Simulation summary

r2SCAN meta-GGA run on amorphous In-Ga-Zn-O (In:Ga:Zn = 4:1:1), In atom (bonded to 6 O; 3.36 Å from the defect) at interstitial H (charge -1; as H on metal; nearest metals In at 1.8 Å, In at 2.1 Å, Zn at 3.0 Å, In at 3.1 Å and In at 3.4 Å) (remark: not checked against measurements; a learned potential made the glass; usually not the lowest form at this charge; without the cell's charged background, about 0.2 eV higher per unit of positive charge; with the core hole its sign may differ) finished: initial-state ΔBE(In 1s) vs. the In mean in the defect-free film = -0.34 eV, In 1s binding energy shift without final-state effects, relative to the same atom in the absence of the defect = -0.12 eV
r2SCAN meta-GGA run on amorphous In-Zn oxide (In:Zn = 5:1), In atom (bonded to 5 O; 3.67 Å from the defect) at an O vacancy (charge +2; the missing O was bonded to 1 In and 2 Zn; nearest metals Zn at 2.0 Å, Zn at 2.1 Å, In at 2.3 Å, Zn at 3.2 Å and In at 3.6 Å) (remark: not checked against measurements; a learned potential made the glass; without the cell's charged background, about 0.2 eV higher per unit of positive charge; with the core hole its sign may differ) finished: initial-state ΔBE(In 1s) vs. the In mean in the defect-free film = 0.22 eV, In 1s binding energy shift without final-state effects, relative to the same atom in the absence of the defect = -0.01 eV
r2SCAN meta-GGA run on non-crystalline In-Ga oxide of metal composition In:Ga = 2:1, In atom (bonded to 5 O; 3.21 Å from the defect) at an O vacancy (charge 0; the missing O was bonded to 1 In and 2 Ga; nearest metals In at 1.5 Å, Ga at 1.9 Å, In at 3.2 Å, Ga at 3.2 Å and Ga at 3.4 Å) (remark: not checked against measurements; a learned potential made the glass; includes a lasting rearrangement of the glass; with the core hole its sign may differ) finished: initial-state ΔBE(In 1s) vs. the In mean in the defect-free film = -0.28 eV, In 1s binding energy shift without final-state effects, relative to the same atom in the absence of the defect = -0.20 eV
r2SCAN meta-GGA run on amorphous In-Ga-Zn-O (In:Ga:Zn = 2:1:2), In atom (bonded to 5 O; 3.11 Å from the defect) at an O vacancy holding one H (charge +1; as H on metal; the missing O was bonded to 2 Ga and 1 Zn; nearest metals Ga at 1.7 Å, Zn at 2.1 Å, Ga at 2.8 Å, Zn at 2.9 Å and In at 3.4 Å) (remark: not checked against measurements; a learned potential made the glass; includes a lasting rearrangement of the glass; without the cell's charged background, about 0.2 eV higher per unit of positive charge; with the core hole its sign may differ) finished: initial-state ΔBE(In 1s) vs. the In mean in the defect-free film = 0.20 eV, In 1s binding energy shift without final-state effects, relative to the same atom in the absence of the defect = -0.04 eV
r2SCAN meta-GGA run on amorphous In-Ga-Zn oxide (In:Ga:Zn = 2:3:1), In atom (bonded to 5 O; 3.18 Å from the defect) at interstitial H (charge -1; as H on metal; nearest metals In at 1.8 Å, In at 2.1 Å, Ga at 2.7 Å, Ga at 2.8 Å and In at 3.2 Å) (remark: not checked against measurements; a learned potential made the glass; the structure isn't a minimum in HSE06; usually not the lowest form at this charge; includes a lasting rearrangement of the glass; without the cell's charged background, about 0.2 eV higher per unit of positive charge; with the core hole its sign may differ) finished: initial-state ΔBE(In 1s) vs. the In mean in the defect-free film = 0.23 eV, In 1s binding energy shift without final-state effects, relative to the same atom in the absence of the defect = 0.05 eV
r2SCAN meta-GGA run on amorphous-phase InGaZnO4, In atom (bonded to 6 O; to 5 O without the defect; 3.77 Å from the defect) at an O vacancy with one H 4.2 Å away (charge -1; as H on metal; the missing O was bonded to 2 In, 1 Ga and 1 Zn; the metals nearest to the vacant site are In at 1.6 Å, In at 2.0 Å, Zn at 2.2 Å, Ga at 3.3 Å and Ga at 3.4 Å) (remark: not checked against measurements; a learned potential made the glass; metals trap two of the electrons, and in HSE06 such forms are almost never as stable as charge +1; without the cell's charged background, about 0.2 eV higher per unit of positive charge; with the core hole its sign may differ) finished: initial-state ΔBE(In 1s) vs. the In mean in the defect-free film = 0.05 eV, In 1s binding energy shift without final-state effects, relative to the same atom in the absence of the defect = 0.09 eV
r2SCAN meta-GGA run on amorphous In-Ga-Zn-O (In:Ga:Zn = 5:1:3), In atom (bonded to 6 O; 3.95 Å from the defect) at an O vacancy with one H 2.5 Å away (charge -1; as H on metal; the missing O was bonded to 2 In, 1 Ga and 1 Zn; the metals nearest to the vacant site are In at 1.8 Å, In at 1.9 Å, In at 2.7 Å, In at 3.3 Å and Ga at 3.6 Å) (remark: not checked against measurements; a learned potential made the glass; it may ionize in a larger cell; metals trap two of the electrons, and in HSE06 such forms are almost never as stable as charge +1; without the cell's charged background, about 0.2 eV higher per unit of positive charge; with the core hole its sign may differ) finished: initial-state ΔBE(In 1s) vs. the In mean in the defect-free film = -0.45 eV, In 1s binding energy shift without final-state effects, relative to the same atom in the absence of the defect = 0.01 eV
r2SCAN meta-GGA run on non-crystalline In-Ga oxide of metal composition In:Ga = 3:1, In atom (neighbours O at 2.05, 2.08, 2.12, 2.17 and 2.18 Å; nearest metal In at 3.25 Å; 2.64 Å from the defect) at an O vacancy (charge +2; the missing O was bonded to 4 In; nearest metals In at 2.5 Å, In at 2.6 Å, In at 2.7 Å, In at 2.8 Å and Ga at 2.9 Å) (remark: not checked against measurements; a learned potential made the glass; without the cell's charged background, about 0.2 eV higher per unit of positive charge; with the core hole its sign may differ) finished: initial-state ΔBE(In 1s) vs. the In mean in the defect-free film = 0.11 eV, In 1s binding energy shift without final-state effects, relative to the same atom in the absence of the defect = 0.46 eV
r2SCAN meta-GGA run on non-crystalline In-Ga oxide of metal composition In:Ga = 1:2, In atom (bonded to 5 O; to 6 O without the defect; 2.72 Å from the defect) at an O vacancy holding one H (charge +1; as H on metal; the missing O was bonded to 1 In and 3 Ga; nearest metals Ga at 1.9 Å, Ga at 1.9 Å, Ga at 2.4 Å, In at 2.7 Å and Ga at 3.2 Å) (remark: not checked against measurements; a learned potential made the glass; without the cell's charged background, about 0.2 eV higher per unit of positive charge; with the core hole its sign may differ) finished: initial-state ΔBE(In 1s) vs. the In mean in the defect-free film = 0.12 eV, In 1s binding energy shift without final-state effects, relative to the same atom in the absence of the defect = 0.03 eV
r2SCAN meta-GGA run on amorphous-phase In2O3, In atom (bonded to 6 O; 2.94 Å from the defect) at interstitial H (charge -1; as H on metal; nearest metals In at 1.7 Å, In at 2.2 Å, In at 2.6 Å, In at 2.8 Å and In at 2.9 Å) (remark: not checked against measurements; a learned potential made the glass; usually not the lowest form at this charge; without the cell's charged background, about 0.2 eV higher per unit of positive charge; with the core hole its sign may differ) finished: initial-state ΔBE(In 1s) vs. the In mean in the defect-free film = -0.12 eV, In 1s binding energy shift without final-state effects, relative to the same atom in the absence of the defect = 0.09 eV
r2SCAN meta-GGA run on amorphous In-Ga-Zn oxide (In:Ga:Zn = 3:1:2), In atom (bonded to 6 O; 3.82 Å from the defect) at an O vacancy (charge 0; the missing O was bonded to 1 In and 2 Zn; nearest metals Zn at 1.7 Å, Zn at 1.8 Å, In at 1.8 Å, In at 3.2 Å and Ga at 3.5 Å) (remark: not checked against measurements; a learned potential made the glass; with the core hole its sign may differ) finished: initial-state ΔBE(In 1s) vs. the In mean in the defect-free film = -0.05 eV, In 1s binding energy shift without final-state effects, relative to the same atom in the absence of the defect = -0.12 eV
r2SCAN meta-GGA run on amorphous In-Ga-Zn-O (In:Ga:Zn = 5:1:6), In atom (bonded to 5 O; 2.04 Å from the defect) at an O vacancy with one H 2.7 Å away (charge -1; as H on metal; the missing O was bonded to 1 In and 3 Zn; the metals nearest to the vacant site are Zn at 1.6 Å, Zn at 1.8 Å, In at 2.0 Å, Zn at 2.2 Å and Zn at 3.1 Å) (remark: not checked against measurements; a learned potential made the glass; it may ionize in a larger cell; metals trap two of the electrons, and in HSE06 such forms are almost never as stable as charge +1; without the cell's charged background, about 0.2 eV higher per unit of positive charge; with the core hole its sign may differ) finished: initial-state ΔBE(In 1s) vs. the In mean in the defect-free film = 0.32 eV, In 1s binding energy shift without final-state effects, relative to the same atom in the absence of the defect = 0.11 eV
r2SCAN meta-GGA run on amorphous In-Zn oxide (In:Zn = 2:1), In atom (with a share of the trapped electrons; neighbours O at 2.11, 2.17, 2.20, 2.27 and 2.34 Å; nearest metal In at 2.87 Å; 2.09 Å from the defect) at an O vacancy (charge 0; the missing O was bonded to 3 In; nearest metals In at 1.7 Å, In at 2.1 Å, In at 3.4 Å, In at 3.6 Å and In at 3.8 Å) (remark: not checked against measurements; a learned potential made the glass; it may ionize in a larger cell; with the core hole its sign may differ) finished: initial-state ΔBE(In 1s) vs. the In mean in the defect-free film = -0.07 eV, In 1s binding energy shift without final-state effects, relative to the same atom in the absence of the defect = 0.24 eV